Simulation summary

According to RPBE-D3//r2SCAN+rVV10, ZnMe2 adsorbed on α-cristobalite SiO2(101) with 2.4 OSiMe3 and 2.4 OH per nm² (molecular adsorption, coverage 0.61 nm⁻²) (remark: not checked against measurements; distant slab atoms move, so it may depend on the cell's size; one of several forms of this termination) has a ΔE$_{ads}$ (negative means binding) of -0.52 eV.
According to rev-vdW-DF2//r2SCAN+rVV10, AlEt3 adsorbed on fluorinated monoclinic HfO2(001), with 7.6 bridging F per nm² (molecular adsorption, coverage 0.95 nm⁻²) (remark: not checked against measurements; one of several forms of this termination; counts from the monomer, though the vapour can be largely dimers; the surface is metastable, as it has a lower form) has a ΔE$_{ads}$ (negative means binding) of -1.65 eV.
According to rev-vdW-DF2, CH$_3$CCH adsorbed on the Mo (321) facet (remark: this method missed its lab check) has a binding energy to the surface (negative if bound) of -3.73 eV and a formation energy (reference species: CH$_4$(g), H$_2$(g)) of 1.10 eV.
At the HSE06-D3//r2SCAN+rVV10 level, ZnEt2 adsorbed on bare rutile TiO2(110) (molecular adsorption, coverage 0.87 nm⁻²) (remark: not checked against measurements; depends on the slab's thickness; at best metastable, as a reacted form is lower in r2SCAN+rVV10) shows a ΔE$_{ads}$ (negative means binding) of -1.13 eV.
At the r2SCAN+rVV10 level, WF$_6$-adsorbed hydroxylated m-ZrO$_2$ ($\bar{1}$11) surface, 4.5 bridging OH groups/nm² (molecular adsorption, coverage 0.75 nm⁻²) (remark: not checked against measurements; a bond of the surface opens) shows a ΔE$_{ads}$ (negative means binding) of -2.86 eV.
According to RPBE-D3//r2SCAN+rVV10, TiCl$_4$ adsorbed on AlN(10$\bar{1}$0) whose surface Al and N atoms each bind a single F and a single H, respectively (molecular adsorption, coverage 1.08 nm⁻²) (remark: not checked against measurements) has a ΔE$_{ads}$ (negative means binding) of -0.56 eV.
According to r2SCAN+rVV10//rev-vdW-DF2, MoH2Cp2 adsorbed on Si-terminated tetragonal MoSi2(112) precovered with 15.7 Si per nm² (A = 1.65 nm²) (remark: the same calculation in rev-vdW-DF2 missed its lab check on clean surfaces; the surface itself rearranges; the layer rearranges into a lower form than its reference; an adsorbed state may be short-lived; the search may have missed a lower arrangement of the layer; the layer is metastable) has a binding energy to the surface (negative if bound) of -2.05 eV.
According to rev-vdW-DF2, SiH$_2$Br$_2$(ads) on Si-terminated WSi$_2$(112), tetragonal phase (remark: this method missed its lab check) has a binding energy to the surface (negative if bound) of -0.47 eV and a formation energy taking HBr(g), SiH$_4$(g) and H$_2$(g) as reference states of -1.99 eV.
According to RPA@PBEsol//r2SCAN+rVV10, clean TiN(100) with adsorbed NH$_3$ (molecular adsorption, coverage 0.86 nm⁻²) (remark: not checked against measurements; the program warned about an electronic state) has a ΔE$_{ads}$ (negative means binding) of -0.81 eV.
At the rev-vdW-DF2 level, H2O adsorbed on bare Rh(111) (coverage 1.01 per nm², intact) (remark: the same calculation in r2SCAN+rVV10 missed its lab check) shows a ΔE$_{ads}$ (negative means binding) of -0.51 eV.
According to r2SCAN+rVV10, SiMe2(NMe2)2 adsorbed on hydroxylated α-Al2O3(0001), with 15.3 bridging OH per nm² (coverage 0.73 per nm², intact) (remark: not checked against measurements) has a ΔE$_{ads}$ (negative means binding) of -0.83 eV.
At the rev-vdW-DF2 level, SiH2(NEt2)2 adsorbed on bare NiSi(010), in the setting Pnma, whose b is the shortest axis (coverage 0.44 per nm², intact) (remark: not checked against measurements; the thin slab distorts; the surface is metastable, as it has a lower form) shows a ΔE$_{ads}$ (negative means binding) of -2.26 eV.
According to r2SCAN+rVV10//rev-vdW-DF2, HCHO adsorbed on the Cu (111) facet (remark: the same calculation in rev-vdW-DF2 missed its lab check) has a binding energy to the surface (negative if bound) of -0.60 eV and a formation energy taking CH$_4$(g), H$_2$O(g) and H$_2$(g) as reference states of 2.01 eV.
According to RPBE//rev-vdW-DF2, CH$_3$C(CH$_3$)NH adsorbed on the W (110) facet (remark: the same calculation in rev-vdW-DF2 missed its lab check) has a binding energy to the surface (negative if bound) of -1.01 eV and a formation energy taking CH$_4$(g), NH$_3$(g) and H$_2$(g) as reference states of 2.47 eV.
According to vdW-DF2, MeOH adsorbed on Ru(0001), with a full layer of H in fcc hollows (molecular adsorption, coverage 0.99 nm⁻²) (remark: not checked against measurements) has a ΔE$_{ads}$ (negative means binding) of -0.24 eV.
According to rev-vdW-DF2, SiI4 adsorbed on Si-terminated C49-TiSi2(021) (axes a < c < b) (remark: this method missed its lab check; some starts fell apart, so it may be short-lived) has a binding energy to the surface (negative if bound) of -0.64 eV and a formation energy taking HI(g), SiH$_4$(g) and H$_2$(g) as reference states of -3.31 eV.